monoclinic HfZrS$_{2}$Se$_{2}$ in #6 (ε_[010] = +2.4%, uniaxial) was studied in DFT (LDA), where its strain energy equals 5.069 meV per atom and its uniaxial tensile stress (negative in compression) equals 3.022 GPa.